Simulation summary

With ωB97M-V//r2SCAN+rVV10 with a CCSD(T) cluster correction, we obtain for the etch step (*O)Si(CH3)3 + HF(g) + HF(g) → (*O)SiF(CH3)2 + CH4(g) + HF(g) (HF replacing CH3, with a second HF as the proton's relay) on SiO2(101) (α-cristobalite) with a trimethylsilyl (TMS) coverage of 2.4 nm⁻², bound through O, and an OH coverage of 2.4 nm⁻² (1.63 nm² supercell) (remark: r2SCAN+rVV10 missed its lab check on barriers; a higher saddle may lie on the way) a barrier height measured from the adsorbed state of 2.18 eV, a transition-state energy vs. reactants at infinite separation of 0.90 eV, a reverse barrier height referenced to the adsorbed products of 3.09 eV and a largest cumulative energy rise from any state to a later one on the reaction and desorption pathway of 2.18 eV.
With r2SCAN+rVV10, we obtain for the reaction Si-O + HF → Si-F + H-O of one molecule with one Si-O bond in La2Si2O7 (amorphous) (for cleavage of one typical 1.61 Å bond between the Si under attack (bound to 4 O) and the departing O (bound to 1 Si and 3 La, at 94°, 96° and 145° to that bond)) (remark: barely checked against measurements; a learned potential made the glass; other bonds change too; probably about 0.2 eV too low, to judge by coupled cluster on molecules; the search is unsure in glasses with a metal; includes the molecule's move from another atom, where it may react more easily; the attacked bond doesn't fully break) an activation barrier ΔE‡ referenced to the molecule's most stable precursor state at the bond of 1.21 eV.
Calculations on the reaction SiH4(g) + Cl* → SiH3* + HCl(g) (exchange with a surface group; the two bonds swap partners) at a surface Sn atom next to Ge on (2×1) phase of Cl-covered Ge(001) (2.56 nm² supercell) with ωB97M-V//r2SCAN+rVV10 with a CCSD(T) cluster correction (remark: not checked against measurements) yield a ΔE‡ (from the adsorbed state) of 1.85 eV, a saddle-point energy relative to the separated reactants of 1.62 eV, an Eb,rev referenced to the adsorbed products of 1.62 eV and a max(Ej − Ei) over all states i and later states j of the reaction path, including the desorbed state of 1.85 eV.
Calculations on the etch step CH3Cl(g) → CH3 (on 1 O) + Cl (on 1 Al) (CH3Cl breaking its C-Cl bond) on clean α-Al2O3(1-102) surface (cell area 1.22 nm²) with RPBE//r2SCAN+rVV10 (remark: not checked against measurements) yield a barrier height ΔE‡ above the adsorbed pre-reaction complex of 1.62 eV, a relative TS energy (separated reactants = 0) of 1.60 eV and an Ea (reverse) of 1.95 eV.
Calculations on the etch step (*Ge)GeH3 + HF(g) → *GeH + GeH3F(g) (HF breaking the last Ge-Ge back bond) on H-covered Ge(111) with one adatom bound to each topmost Ge (cell area 1.25 nm²) with HSE06-D3(BJ)//r2SCAN+rVV10 (remark: r2SCAN+rVV10 missed its lab check on barriers) yield a barrier height ΔE‡ above the adsorbed pre-reaction complex of 1.89 eV, a relative TS energy (separated reactants = 0) of 1.74 eV and a reverse activation barrier with respect to the adsorbed final state of 1.67 eV.
Calculations on the reaction O-H* + SiH3Me → O-SiH2Me* + H2 (first ligand exchange) on hydroxylated monoclinic HfO2(-111), with 2.3 terminal OH and 2.3 bridging OH per nm² (1.31 nm² cell) with rev-vdW-DF2//r2SCAN+rVV10 (remark: r2SCAN+rVV10 missed its lab check on barriers) yield an intrinsic activation energy (adsorbed state to transition state) of 0.75 eV, a relative energy of the TS (separated reactants = 0) of 0.23 eV, a reverse activation barrier Ea,r with respect to the adsorbed products of 1.37 eV and an overall barrier Eb (biggest climb from any state to a downstream state, up to and including desorption) of 0.75 eV.
With RPBE//r2SCAN+rVV10, we obtain for the reaction N-Zr(C5H5)(NMe2)2* + NH3 + NH3 → N-Zr(C5H5)(NH2)(NMe2)* + HNMe2 + NH3 (co-reactant's ligand exchange; following N-H* + ZrCp(NMe2)3 → N-Zr(C5H5)(NMe2)2* + HNMe2; the grafted Zr is bonded to one NH of the surface) on NH2/NH-terminated β-Si3N4(0001) (6.0 and 6.0 nm⁻², respectively) (cell area 1.50 nm²) (remark: r2SCAN+rVV10 missed its lab check on barriers) an intrinsic activation energy (adsorbed state to transition state) of 0.79 eV, a relative energy of the TS (separated reactants = 0) of 1.09 eV, a reverse activation barrier Ea,r with respect to the adsorbed products of 0.58 eV and an overall barrier Eb (biggest climb from any state to a downstream state, up to and including desorption) of 1.09 eV.
With rev-vdW-DF2//r2SCAN+rVV10, we obtain for the etch step (*As)2(*AsBr)InBr → the surface without it + InBr(g) (InBr leaving; once the site has reacted with 1 Br2) on bare In0.5Ga0.5As(110) (1.46 nm² cell) (remark: not checked against measurements; it's only for a move to another site; the alloy is an ordered stand-in; the saddle may be that of another motion) an energy barrier of 1.66 eV, a reverse barrier height referenced to the adsorbed products of 0.64 eV and a largest cumulative energy rise from any state to a later one on the reaction and desorption pathway of 1.95 eV.
Calculations on the etch step (*Ge)GeF3 + HF(g) → *GeH + GeF4(g) (HF breaking the last Ge-Ge back bond; once the site has reacted with 2 F2) on Si0.5Ge0.5(100)-(2×1), with one F on each dimer atom (1.22 nm² supercell) with r2SCAN+rVV10 (remark: this method missed its lab check on barriers; one random arrangement of the alloy) yield a barrier height measured from the adsorbed state of 1.94 eV, a transition-state energy vs. reactants at infinite separation of 1.44 eV and a reverse barrier height referenced to the adsorbed products of 1.58 eV.
With PBE0-D3(BJ) on r2SCAN+rVV10 geometries, we obtain for the reaction S-S + CH3OH → S-OCH3 + H-S of one molecule with one S-S bond in GeS2 (amorphous) (at the bond with the lowest-energy activated complex found) (remark: barely checked against measurements; a learned potential made the glass; probably about 0.2 eV too low, to judge by coupled cluster on molecules; a higher saddle may lie on the way) an activation barrier ΔE‡ referenced to the molecule's most stable precursor state at the bond of 2.46 eV.
Calculations on the reaction GeH3SiH3(g) + H* → GeH3* + SiH4(g) (exchange with a surface group; the molecule's Ge atom gives one of its own H atoms to the leaving group, and takes the surface's) at a surface Si atom on H-covered Si(001)-2×1 (2.36 nm² cell) with HSE06-D3(BJ)//r2SCAN+rVV10 (remark: not checked against measurements) yield an intrinsic activation energy (adsorbed state to transition state) of 1.66 eV, a relative energy of the TS (separated reactants = 0) of 1.13 eV, a reverse activation barrier Ea,r with respect to the adsorbed products of 1.74 eV and an overall barrier Eb (biggest climb from any state to a downstream state, up to and including desorption) of 1.66 eV.
Calculations on the reaction In-O + NH3 → In-NH2 + H-O of one molecule with one In-O bond in In2O3 (amorphous) (one typical site with d(In–O) = 2.15 Å, CN(attacked In) = 5 O, CN(leaving O) = 4 In, ∠In–O–In = 99°, 102° and 107° to this bond) with r2SCAN on r2SCAN+rVV10 geometries (remark: barely checked against measurements; a learned potential made the glass; other bonds change too; probably about 0.2 eV too low, to judge by coupled cluster on molecules; the search is unsure in glasses with a metal; includes the molecule's move from another atom, where it may react more easily; next to no barrier is left with zero-point energy; the attacked bond doesn't fully break) yield an activation barrier ΔE‡ referenced to the molecule's most stable precursor state at the bond of 0.02 eV.
With r2SCAN+rVV10, we obtain for the etch step (*O)2Si(OH)2 + H2O(g) → (*O)Si(OH)3 + *OH (H2O breaking the Si-O back bond, with a neighbouring group of the surface as the proton's relay; once the site has reacted with 1 H2O) on amorphous Si2N2O with surface concentrations [NH2] = 1.7 nm⁻², [OH] = 3.4 nm⁻² and [NH] = 3.4 nm⁻² (initial d(Si-O) = 1.60, 1.63, 1.63, 1.63 Å at the reacting Si, 1.63 Å bond broken, cell area 1.18 nm²) (remark: this method missed its lab check on barriers; its edge-sharing tetrahedra may be unusually reactive; one patch of a glass that a learned potential made; one site of one small amorphous model; the surface is metastable, as it has a lower form) a barrier height ΔE‡ above the adsorbed pre-reaction complex of 1.16 eV, a relative TS energy (separated reactants = 0) of 0.37 eV, a ΔE‡_rev (from an intermediate) of 0.88 eV and an Ea,overall (largest value of later-state energy minus earlier-state energy) of 1.16 eV.
Calculations on the etch step *Zr + *OH + HF(g) + HF(g) → *Zr-F + HF(g) + H2O(g) (HF turning OH into H2O, with a second HF as the proton's relay) on hydroxylated monoclinic ZrO2(-111) carrying 2.3 on-top (terminal) OH, 2.3 bridging OH and 2.3 H2O per square nanometre (cell area 1.33 nm²) with rev-vdW-DF2//r2SCAN+rVV10 (remark: not checked against measurements; a higher saddle may lie on the way; a lower path may exist; the saddle covers only a later part of the step) yield an activation energy Ea referenced to the path's starting point of 0.24 eV, a relative TS energy (separated reactants = 0) of -1.57 eV and a max(E_later − E_earlier) over all pairs of states on the reaction pathway, desorption included of 1.34 eV.
Calculations on the reaction In(CH3)3(g) → In(CH3)2* + CH3* (dissociative adsorption) at two atoms of one trimer (bare As and bare As) on clean InAs(111)B-(2×2) surface (1.92 nm² supercell) with HSE06-D3(BJ)//r2SCAN+rVV10 (remark: r2SCAN+rVV10 missed its lab check on barriers) yield a ΔE‡ (from the adsorbed state) of 1.31 eV, a saddle-point energy relative to the separated reactants of 0.44 eV and an overall kinetic barrier (largest cumulative energy climb between any state and a later one) of 1.31 eV.
With HSE06-D3(BJ)//r2SCAN+rVV10, we obtain for the etch step (*C)2(*CH)CH + HCl(g) → (*C)2(*CH)CCl + H2(g) (HCl replacing H) on diamond(100)-(2×1), with one H on each dimer atom (1.01 nm² cell) (remark: r2SCAN+rVV10 missed its lab check on barriers) a barrier height ΔE‡ above the adsorbed pre-reaction complex of 3.47 eV, a relative TS energy (separated reactants = 0) of 3.32 eV, a reverse activation barrier with respect to the adsorbed final state of 2.73 eV and a max(E_later − E_earlier) over all pairs of states on the reaction pathway, desorption included of 3.47 eV.
With r2SCAN+rVV10, we obtain for the ligand transfer F* + Al(C2H5)3 → C2H5* + AlF(C2H5)2, which hands C2H5 to a top Al atom (originally bonded to 4 F and 2 O) on amorphous AlOF (1.39 nm² cell) (remark: this method missed its lab check on barriers; a higher saddle may lie on the way; a lower path may exist; one site of one small amorphous model; the saddle may be that of another motion; the starting site has a lower form) a barrier height measured from the adsorbed state of 1.41 eV, a transition-state energy vs. reactants at infinite separation of -0.05 eV and a reverse barrier height referenced to the adsorbed products of 1.39 eV.
Calculations on the etch step (*Cl)(*SbH)GaCl2 → the surface without it + GaCl3(g) (GaCl3 leaving; once the site has reacted with 3 HCl) on bare GaSb(110) (1.58 nm² cell) with rev-vdW-DF2//r2SCAN+rVV10 (remark: not checked against measurements; no saddle was found) yield an energy barrier of 1.25 eV.
Calculations on the reaction O-H* + ZnEt2 → O-ZnEt* + C2H6 (first ligand exchange) on hydroxylated MgO(111), with 13.1 bridging OH per nm² (0.91 nm² cell) with RPBE//r2SCAN+rVV10 (remark: r2SCAN+rVV10 missed its lab check on barriers) yield an intrinsic activation energy (adsorbed state to transition state) of 1.02 eV, a relative energy of the TS (separated reactants = 0) of 1.45 eV, a reverse activation barrier Ea,r with respect to the adsorbed products of 1.87 eV and an overall barrier Eb (biggest climb from any state to a downstream state, up to and including desorption) of 1.45 eV.
With HSE06-D3(BJ)//r2SCAN+rVV10, we obtain for the ligand transfer F* + Al(CH3)2(OCH3) → OCH3* + AlF(CH3)2, which hands OCH3 to a top La atom (originally bonded to 9 F) on LaF3(0001) surface (1.33 nm² supercell) (remark: r2SCAN+rVV10 missed its lab check on barriers; a higher saddle may lie on the way; a lower path may exist; other bonds change too) a barrier height measured from the adsorbed state of 1.27 eV, a transition-state energy vs. reactants at infinite separation of -1.07 eV, a reverse barrier height referenced to the adsorbed products of 1.05 eV and a largest cumulative energy rise from any state to a later one on the reaction and desorption pathway of 2.25 eV.
With HSE06-D3(BJ)//r2SCAN+rVV10, we obtain for the reaction AlCl3(g) → AlCl2* + Cl* (dissociative adsorption; AlCl2 goes to the N rest atom and Cl to the Al adatom) at an adatom and the nearest rest atom (bare Al and bare N) on clean (000-1) face of AlN in the (2×2) aluminum-adatom phase (cell area 1.00 nm²) (remark: r2SCAN+rVV10 missed its lab check on barriers) an intrinsic activation energy (adsorbed state to transition state) of 0.55 eV, a relative energy of the TS (separated reactants = 0) of -5.20 eV and an Ea (reverse) of 1.36 eV.
Calculations on the reaction In(CH3)3(g) + H* → In(CH3)2* + CH4(g) (exchange with a surface group; the molecule's C atom bonds to the surface group's H atom, and the rest of the molecule stays on the surface) at a surface P atom on H-capped InP(001)-2×2 (one hydrogen atom per dimer, 1.39 nm² surface cell) with RPBE//r2SCAN+rVV10 (remark: not checked against measurements) yield a ΔE‡ (from the adsorbed state) of 0.60 eV and a saddle-point energy relative to the separated reactants of 0.61 eV.
With rev-vdW-DF2//r2SCAN+rVV10, we obtain for the ligand transfer F* + SiBr4 → Br* + SiFBr3, which hands Br to a top Al atom (originally bonded to 5 F) on surface site with coordination number 5 on α-AlF3(01-12) (1.92 nm² supercell) (remark: r2SCAN+rVV10 missed its lab check on barriers) an energy barrier from the start of the reaction path of 0.30 eV, a transition-state energy vs. reactants at infinite separation of -0.19 eV and a reverse barrier (from the adsorbed state) of 0.10 eV.
With r2SCAN+rVV10, we obtain for the reaction F* + SiF3* → SiF4 (ligand's removal by a reducing agent's fragment; following SiF4 → SiF3* + F*; the grafted Si is bonded to three W of the surface) on bare W(110) (1.13 nm² cell) (remark: not checked against measurements; the saddle covers only part of the step) an activation energy Ea of 0.67 eV and a backward barrier from an intermediate of 0.50 eV.
Calculations on the reaction O-H* + Sn(iPr)(NMe2)3 → O-Sn(iPr)(NMe2)2* + HNMe2 (first ligand exchange) on OH-terminated amorphous InGaZnO4 (6.9 OH nm⁻²) (cell area 1.16 nm²) with HSE06-D3(BJ)//r2SCAN+rVV10 (remark: r2SCAN+rVV10 missed its lab check on barriers; a barrierless path may exist; one patch of a glass that a learned potential made) yield an intrinsic activation energy (adsorbed state to transition state) of 0.24 eV, a relative energy of the TS (separated reactants = 0) of -1.42 eV, a reverse activation barrier Ea,r with respect to the adsorbed products of 0.77 eV and an overall barrier Eb (biggest climb from any state to a downstream state, up to and including desorption) of 0.59 eV.